DFT results

We ran r2SCAN on an O atom (bonded to 2 In and 2 Ga at 1.87 to 2.48 Å) in amorphous In-Ga-Zn oxide (In:Ga:Zn = 1:2:1) (defect-free, quenched sample 4) (remark: such values missed their lab check; a learned potential made the glass) and found that its oxygen-17 quadrupolar coupling C_Q is 2.99 MHz and its quadrupole asymmetry parameter η is 0.58.